amorphous silicon yttrium oxide (Si0.6Y0.4O1.8) by r2SCAN+rVV10 (remark: a learned potential made the glass) => harmonic heat capacity at 500 K 0.713 J/(g K), harmonic heat capacity at 600 K 0.750 J/(g K)
amorphous Mo-W (49 at.% W, balance Mo) by DFT (r2SCAN) (remark: a learned potential made the glass; some cells are partly ordered) => harmonic heat capacity at 500 K 0.176 J/(g K), harmonic heat capacity at 600 K 0.177 J/(g K)